## LaAl0.75Sc0.25O3/Ba0.5Pb0.5TiO3 on SrTiO3(001)
a dielectric-dependent hybrid with spin–orbit coupling results
remark: this method failed a lab check: barrier for electrons
conduction band step from LaAl$_{0.75}$Sc$_{0.25}$O$_3$ to Ba$_{0.5}$Pb$_{0.5}$TiO$_3$: -2.591 eV

## Ag(001)/LaGaO$_3$(120) stack
r2SCAN+rVV10 results
interfacial distance: 1.75 Å